DFT results

When Li2PNbS6 (R3) (uniaxially strained by -1% along [1-100]) is calculated with optB88-vdW, the calculated smallest direct gap is 0.827 eV.

We ran PET-OMAD-S (machine-learned potential) on La2CdSi (Amm2) and found that its formation energy is -0.49 eV/atom.